formula, symmetry, system, method, result
Hf2Nb2CN3, P4/mmm, "Zr substituting for Hf (next to 6 N), 1 in 8", HSE06 hybrid DFT, electronic density of states near the Fermi level (within about 0.4 eV) 0.348 states/eV per atom
hexagonal CaMg6Gd, P-6m2, -, HSE06 hybrid DFT, electronic density of states near the Fermi level (within about 0.4 eV) 0.525 states/eV per atom; electron spin polarization in an energy window around EF -0.80 %; maximum site-projected spin moment 7.456 μB
hexagonal Y4SnN2S, P-6m2, -, DFT-LDA, electronic density of states near the Fermi level (within about 0.4 eV) 0.328 states/eV per atom
trigonal Ba3ScFe2O9, P-3m1, "neutral Fe vacancy (V_Fe), 30-atom cell", r2SCAN meta-GGA, electronic density of states near the Fermi level (within about 0.4 eV) 0.234 states/eV per atom; electron spin polarization in an energy window around EF -80.71 %; net magnetic moment of the simulation cell (spin only) 12 μB; maximum site-projected spin moment 2.414 μB
Ag3Al, C2/c, "neutral Ag vacancy (next to 9 Ag and 3 Al), 32-atom cell", N12, electronic density of states near the Fermi level (within about 0.4 eV) 0.300 states/eV per atom
trigonal Al5BN3As3, P3m1, "O atom occupying a N lattice site (O_N) (site 1 of 3), 1 in 12", r2SCAN meta-GGA, electronic density of states near the Fermi level (within about 0.4 eV) 0.101 states/eV per atom
hexagonal YSi2, P6/mmm, -, r2SCAN+SOC, electronic density of states near the Fermi level (within about 0.4 eV) 0.506 states/eV per atom
hexagonal BaCo2Ga9, P6/mmm, "neutral Ga-on-Co antisite defect (Ga_Co), 24-atom cell", DFT (PBEsol), electronic density of states near the Fermi level (within about 0.4 eV) 0.354 states/eV per atom